First-principles data

[DFT (r2SCAN)] a-InGaZnO4 at a low density of 4.75 g/cm³, O atom (neighbours Ga at 1.85 Å (which has 4 O), In at 2.13 Å (6 O), In at 2.21 Å (4 O); 4.09 Å from the defect) at interstitial H (charge 0; as a hydroxyl; nearest metals Ga at 2.4 Å, Zn at 2.6 Å, In at 2.7 Å, Ga at 3.2 Å and Zn at 3.2 Å) (remark: a learned potential made the glass; it may ionize in a larger cell): local s spin magnetization inside the PAW sphere = 0.006 electrons, on-site p spin magnetisation within the PAW radius = 0.032 electrons
[DFT (r2SCAN)] amorphous indium-gallium oxide (3:1 In:Ga), O atom (neighbours Ga at 1.85 Å (which has 3 O), In at 2.23 Å (5 O), In at 2.27 Å (6 O); 3.12 Å from the defect) at an O vacancy with one H 2.6 Å away (charge 0; as H on metal; the missing O was bonded to 2 In and 1 Ga; the metals nearest to the vacant site are Ga at 1.9 Å, In at 2.3 Å, In at 2.3 Å, Ga at 3.0 Å and In at 3.4 Å) (remark: a learned potential made the glass; this form is never the stable one in HSE06): local s spin magnetization inside the PAW sphere = 0.005 electrons, on-site p spin magnetisation within the PAW radius = 0.072 electrons
[LAK on r2SCAN geometries] amorphous indium-gallium oxide (1:2 In:Ga), In atom (neighbours O at 2.04, 2.04, 2.07 and 2.17 Å; nearest metal Ga at 3.10 Å; 4.2 Å from the defect) at an O vacancy holding one H (charge 0; as H on metal; the missing O was bonded to 1 In and 2 Ga; nearest metals Ga at 1.8 Å, In at 2.2 Å, Ga at 2.3 Å, Ga at 3.3 Å and Ga at 3.7 Å) (remark: a learned potential made the glass; this form is never the stable one in HSE06): local s spin magnetization inside the PAW sphere = 0.002 electrons, on-site p spin magnetisation within the PAW radius = 0.001 electrons, d-orbital spin population in the atom's PAW sphere = 0.000 electrons
[LAK on r2SCAN geometries] amorphous In-Ga-Zn oxide (In:Ga:Zn = 1:3:2), Ga atom (neighbours O at 1.78, 1.82 and 1.83 Å; nearest metal Zn at 2.65 Å; 1.9 Å from the defect) at an O vacancy with one H 4.2 Å away (charge 0; as H on metal; the missing O was bonded to 2 In and 1 Ga; the metals nearest to the vacant site are Ga at 1.9 Å, Zn at 1.9 Å, Zn at 2.3 Å, In at 3.1 Å and Ga at 3.8 Å) (remark: a learned potential made the glass; this form is never the stable one in HSE06): local s spin magnetization inside the PAW sphere = 0.030 electrons, on-site p spin magnetisation within the PAW radius = 0.049 electrons, d-orbital spin population in the atom's PAW sphere = 0.016 electrons
[LAK on r2SCAN geometries] amorphous mixed oxide of indium, gallium and zinc in the atomic proportions 1:1:2, In atom (neighbours O at 2.05, 2.11, 2.11, 2.12 and 2.13 Å; nearest metal Zn at 2.94 Å; 5.02 Å from the defect) at an O vacancy with one H 3.4 Å away (charge 0; as H on metal; the missing O was bonded to 2 Ga and 1 Zn; the metals nearest to the vacant site are Ga at 1.3 Å, Ga at 2.0 Å, Zn at 2.6 Å, Zn at 3.1 Å and Zn at 3.4 Å) (remark: a learned potential made the glass; this form is never the stable one in HSE06): local s spin magnetization inside the PAW sphere = 0.003 electrons, on-site p spin magnetisation within the PAW radius = 0.003 electrons, d-orbital spin population in the atom's PAW sphere = 0.001 electrons
[LAK on r2SCAN geometries] amorphous mixed oxide of indium, gallium and zinc in the atomic proportions 1:4:1, Ga atom (neighbours O at 1.83, 1.85, 1.89 and 1.94 Å; nearest metal Ga at 3.13 Å; 4.45 Å from the defect) at an O vacancy (charge +1; the missing O was bonded to 2 Ga and 1 Zn; nearest metals Ga at 1.7 Å, Ga at 2.5 Å, Zn at 2.6 Å, Ga at 2.9 Å and Ga at 3.5 Å) (remark: a learned potential made the glass; it may ionize in a larger cell; this form is never the stable one in HSE06): local s spin magnetization inside the PAW sphere = 0.009 electrons, on-site p spin magnetisation within the PAW radius = 0.006 electrons, d-orbital spin population in the atom's PAW sphere = 0.001 electrons
[DFT (r2SCAN)] amorphous mixed oxide of indium, gallium and zinc in the atomic proportions 3:1:2, O atom (neighbours Ga at 1.86 Å (which has 4 O), Ga at 1.88 Å (4 O), Ga at 1.89 Å (3 O); 3.09 Å from the defect) at an O vacancy with one H 3.6 Å away (charge 0; as H on metal; the missing O was bonded to 3 In and 1 Ga; the metals nearest to the vacant site are Zn at 1.7 Å, Ga at 1.8 Å, In at 2.5 Å, Zn at 2.9 Å and Zn at 3.5 Å) (remark: a learned potential made the glass; this form is never the stable one in HSE06): local s spin magnetization inside the PAW sphere = 0.007 electrons, on-site p spin magnetisation within the PAW radius = 0.043 electrons
[HSE06 on r2SCAN geometries] Ga2O3 (amorphous), Ga atom (neighbours O at 1.85, 1.87, 1.89 and 2.06 Å; nearest metal Ga at 2.61 Å; 5.06 Å from the defect) at an O vacancy holding one H (charge 0; as H on metal; the missing O was bonded to 3 Ga; nearest metals Ga at 1.5 Å, Ga at 2.0 Å, Ga at 3.0 Å, Ga at 3.2 Å and Ga at 3.3 Å) (remark: a learned potential made the glass; this form is never the stable one in HSE06): local s spin magnetization inside the PAW sphere = 0.056 electrons, on-site p spin magnetisation within the PAW radius = 0.051 electrons, d-orbital spin population in the atom's PAW sphere = 0.016 electrons
[HSE06 on r2SCAN geometries] amorphous In-Zn oxide (In:Zn = 5:1), O atom (neighbours In at 2.13 Å (which has 5 O), In at 2.13 Å (6 O), In at 2.17 Å (4 O), Zn at 2.21 Å (5 O); 2.9 Å from the defect) at an O vacancy with one H 2.3 Å away (charge 0; as H on metal; the missing O was bonded to 3 In; the metals nearest to the vacant site are In at 1.9 Å, In at 2.1 Å, In at 2.2 Å, In at 2.9 Å and In at 3.3 Å) (remark: a learned potential made the glass; it may ionize in a larger cell; this form is never the stable one in HSE06): local s spin magnetization inside the PAW sphere = 0.005 electrons, on-site p spin magnetisation within the PAW radius = 0.043 electrons
[DFT (r2SCAN)] amorphous gallium-zinc oxide (5:1 Ga:Zn), H atom (neighbours Zn at 1.74 Å (which has 4 O), Ga at 2.03 Å (3 O); nearest O at 2.48 and 2.61 Å; H at 1.82 Å) with the most spin in its sphere at an O vacancy holding two H (charge +1; as two H on metals; the missing O was bonded to 2 Ga and 1 Zn; nearest metals Ga at 1.8 Å, Ga at 2.2 Å, Zn at 2.3 Å, Ga at 2.9 Å and Ga at 3.2 Å) (remark: a learned potential made the glass; the structure isn't a minimum in HSE06; this form is never the stable one in HSE06): local s spin magnetization inside the PAW sphere = 0.246 electrons
[HSE06 on r2SCAN geometries] amorphous gallium-zinc oxide (2:1 Ga:Zn), Ga atom (neighbours O at 1.84, 1.91, 1.91, 1.96 and 2.06 Å; nearest metal Zn at 2.82 Å; 4.31 Å from the defect) at an O vacancy holding one H (charge 0; as H on metal; the missing O was bonded to 2 Ga and 1 Zn; nearest metals Ga at 1.7 Å, Ga at 1.9 Å, Zn at 2.0 Å, Zn at 3.1 Å and Ga at 3.3 Å) (remark: a learned potential made the glass; it may ionize in a larger cell; this form is never the stable one in HSE06): local s spin magnetization inside the PAW sphere = 0.005 electrons, on-site p spin magnetisation within the PAW radius = 0.004 electrons, d-orbital spin population in the atom's PAW sphere = 0.001 electrons
[DFT (r2SCAN)] amorphous mixed oxide of indium, gallium and zinc in the atomic proportions 2:3:1, In atom (neighbours O at 2.06, 2.14, 2.16, 2.18, 2.29 and 2.42 Å; nearest metal Ga at 3.08 Å; 3.84 Å from the defect) at an O vacancy holding one H (charge 0; as H on metal; the missing O was bonded to 2 In, 1 Ga and 1 Zn; nearest metals In at 2.0 Å, Zn at 2.2 Å, Ga at 2.4 Å, In at 2.9 Å and Ga at 3.5 Å) (remark: a learned potential made the glass; it may ionize in a larger cell; this form is never the stable one in HSE06): local s spin magnetization inside the PAW sphere = 0.002 electrons, on-site p spin magnetisation within the PAW radius = 0.003 electrons, d-orbital spin population in the atom's PAW sphere = 0.001 electrons